When KPt [Cmcm] is calculated with DFT (PBE), the average volume per atom is 32.6 Å3/atom.
When KCl3 [Pbcn] is calculated with r2SCAN+rVV10, the average volume per atom is 28.5 Å3/atom.